{"formula": "PdPt₂Ni₉", "sg": "#65", "xc": "PBE", "net magnetic moment μ [μB/atom]": 0.61}
{"formula": "hexagonal NiSb", "xc": "PBE", "density of states within about 0.2 eV of the Fermi energy [states/eV per atom]": 0.539}
{"formula": "wurtzite ZnS", "sg": "P63mc", "case": "+2.25% uniaxial strain along [0001]", "xc": "PBEsol", "lowest zone-centre optic mode frequency (negative when imaginary) [1/cm]": 73.74}
{"formula": "MgSiN2", "sg": "P3m1", "case": "on the lattice of MgGeN2", "xc": "PBEsol", "average nearest-neighbor distance [Å]": 1.825, "first-shell ⟨d⟩ at the Si site [Å]": 1.662}
{"formula": "Na₂NiO₂", "sg": "#71", "xc": "PBE", "lowest zone-centre optic mode frequency (negative when imaginary) [1/cm]": 129.4}
{"formula": "NbMn2", "sg": "P63/mmc", "xc": "PBEsol", "volume per atom [Å^3/atom]": 12.7}
{"formula": "In5GaP6", "sg": "P3m1", "case": "-1.5% uniaxial strain along [0001]", "xc": "HSE06@PBE", "calculated E_gap [eV]": 1.14}
{"formula": "NaMnSb", "sg": "P4/nmm", "xc": "PBE", "remark": "not the ground state", "ρ_calc [g/cm³]": 4.530, "average nearest-neighbor distance [Å]": 2.919, "lattice parameter along the a axis [Å]": 4.424, "unit-cell edge length c [Å]": 7.480, "average of the 4 shortest interatomic distances from the Sb site [Å]": 2.743, "observed": "density 4.39 g/cm³ (Cu2Sb type, measured density), a = 4.478, c = 7.555 Å (neutron powder diffraction)"}
{"formula": "ZrSnS2Se2", "case": "sheet, +2% uniaxial strain along a shortest lattice vector", "xc": "HSE03", "remark": "doubtful", "ionization energy [eV]": 6.54}
{"formula": "TiSnSe₄", "case": "two-dimensional (2D) nanosheet", "xc": "revPBE", "vacuum work function [eV]": 5.53}
{"formula": "Al2Se3", "sg": "R3", "xc": "GW (G0W0@PBE)", "calculated E_gap [eV]": 2.43, "observed": "Al2Se3 (defect wurtzite, P63mc): band gap 3.1 eV (300 K)"}
{"formula": "ordered Sn₀.₅Ge₀.₂₅Si₀.₂₅", "sg": "#160", "case": "+2.4% axial strain along [112̄0] at fixed cross-section", "xc": "PBE", "density of states within about 0.2 eV of the Fermi energy [states/eV per atom]": 0.191, "average Fermi velocity [10⁵ m/s]": 4.862, "E_strained − E_unstrained [meV/atom]": 3.360, "uniaxial stress σ (positive in tension) [GPa]": 1.679}
{"formula": "K₂NaGaAs₂", "sg": "#72", "case": "ε_biax = -3% in the (001) plane", "xc": "PBEsol", "E_strained − E_unstrained [meV/atom]": 8.436, "average in-plane stress (tensile positive) [GPa]": -1.699}
{"formula": "LiSbTa₂N₄", "sg": "#119", "xc": "PET-MAD-S 1.6 (machine-learned potential)", "remark": "without LO-TO splitting", "highest-frequency Γ mode without LO–TO splitting [1/cm]": 555}
{"formula": "Zr₂AlN", "sg": "#194", "xc": "revPBE", "density of states within about 0.2 eV of the Fermi energy [states/eV per atom]": 0.390}
{"formula": "Zr₃Sn₃N₈", "sg": "#174", "xc": "PBE", "bulk elastic modulus [GPa]": 106}
{"formula": "wurtzite BN", "case": "+1.5% biaxial strain in (101̄0), no Poisson relaxation", "xc": "GW (G0W0@PBE)", "calculated E_gap [eV]": 6.77, "observed": "unstrained BN (hexagonal, P63/mmc): band gap 5.96 eV (quasi-direct)"}
{"formula": "hcp Ag", "sg": "#194", "xc": "CHGNet 0.3.0 (machine-learned potential)", "bulk elastic modulus [GPa]": 74, "observed": "Ag (phase not stated): bulk modulus 104.6 GPa (160 K, isothermal)"}
{"formula": "L12 ScIn₃", "case": "+2% biaxial strain in (001), no Poisson relaxation", "xc": "PET-MAD-S 1.6 (machine-learned potential)", "E_strained − E_unstrained [meV/atom]": 6.732, "average in-plane stress (tensile positive) [GPa]": 2.261}
{"formula": "Hf₄PtMg", "sg": "#12", "xc": "PBEsol", "heat of formation [eV atom⁻¹]": -0.32}
{"formula": "GaAs", "sg": "#186", "case": "at the lattice parameters of InAs", "xc": "MACE-MPA-0 (machine-learned potential)", "lowest zone-centre optic mode frequency (negative when imaginary) [1/cm]": 68.70}
{"formula": "Ba₅Cr₂BiO₁₀", "sg": "#139", "xc": "PBE+U", "net magnetic moment μ [μB/atom]": 0.28}
{"formula": "Pt₃Au", "sg": "#221", "case": "at the lattice parameters of Ni₃Au", "xc": "PBEsol", "density of states within about 0.2 eV of the Fermi energy [states/eV per atom]": 0.823, "average Fermi velocity [10⁵ m/s]": 5.076}
{"formula": "Ta₂HfNbCo₆Al₂", "sg": "#156", "xc": "PBE", "ρ_calc [g/cm³]": 10.63, "average nearest-neighbor distance [Å]": 2.512, "lattice parameter along the a axis [Å]": 4.944, "unit-cell edge length c [Å]": 7.677, "average of the 6 shortest interatomic distances from the Al site [Å]": 2.418}
{"formula": "ZrFe6Si6", "sg": "P6/mmm", "xc": "PBE", "remark": "doubtful", "net magnetic moment μ [μB/atom]": 0.00}
{"formula": "Ba₂GeO₄", "sg": "#62", "xc": "SevenNet-0 (machine-learned potential)", "heat of formation [eV atom⁻¹]": -2.52}
{"formula": "PdPtAsI", "case": "sheet, +1% biaxial strain in its plane", "xc": "PBEsol", "average nearest-neighbor distance [Å]": 2.550, "thickness t measured between outermost atomic centres [Å]": 3.494, "shortest As–X distance (X in the first shell) [Å]": 2.390, "distance from As to its farthest first-shell neighbor [Å]": 2.390}
{"formula": "ordered Ga₀.₇₅Al₀.₂₅P", "sg": "#25", "case": "+2.25% [100]/[010] shear strain", "xc": "PBEsol", "lowest zone-centre optic mode frequency (negative when imaginary) [1/cm]": 89.76, "relative permittivity εr (electronic contribution, averaged over directions)": 10.04, "orientationally averaged refractive index in the long-wavelength limit": 3.169}
{"formula": "L12 LuAl₃", "sg": "#221", "xc": "PBEsol", "remark": "doubtful", "average Fermi velocity [10⁵ m/s]": 7.240}
{"formula": "CuMnP", "sg": "#129", "case": "+2.4% axial strain along [100] at fixed cross-section", "xc": "PBE", "density of states within about 0.2 eV of the Fermi energy [states/eV per atom]": 0.276, "highest spin moment of any atom [μ_B]": 2.986, "E_strained − E_unstrained [meV/atom]": 3.021, "uniaxial stress σ (positive in tension) [GPa]": 3.576}
{"formula": "TlGaBi₂", "sg": "#123", "xc": "PBE", "density of states within about 0.2 eV of the Fermi energy [states/eV per atom]": 0.472}
{"formula": "dhcp Al", "xc": "PBE", "ρ_calc [g/cm³]": 2.703, "average nearest-neighbor distance [Å]": 2.852, "lattice parameter along the a axis [Å]": 2.852, "unit-cell edge length c [Å]": 9.412, "average of the 12 shortest interatomic distances from the Al site [Å]": 2.862, "observed": "Al (Fm-3m): density 2.7 g/cm³ (cast)"}